At the ωB97M-V//r2SCAN+rVV10 level, the reaction O-[C3H9Si]* + Y(MeCp)3 → O-Y(MeCp)2* + [C3H9Si]MeCp (Y(MeCp)3 = tris(methylcyclopentadienyl)yttrium) at a full inhibitor layer of (dimethylamino)trimethylsilane (bound by SiMe3(NMe2) + H* → SiC3H9* + C2H7N; 2.5 per nm²), less one molecule per cell, on OH-terminated amorphous HfO2 (6.7 OH nm⁻²) (surface cell area 1.19 nm²) (remark: not checked against measurements; one patch of a glass that a learned potential made) shows a reaction energy before product desorption, relative to the separated reactants of 0.23 eV and an energy of the separated products relative to the separated reactants of 0.99 eV.